| formula | symmetry | functional | result |
|---|---|---|---|
| monoclinic NaAuCo2O4 | No. 12 | r²SCAN | ΔHf -1.16 eV/atom |
| orthorhombic Ca2ZnO3 | No. 36 | SevenNet-l3i5+D3(BJ) (machine-learned potential) | wavenumber of the lowest-lying optical phonon at the Brillouin zone centre (negative if imaginary) 119.0 1/cm |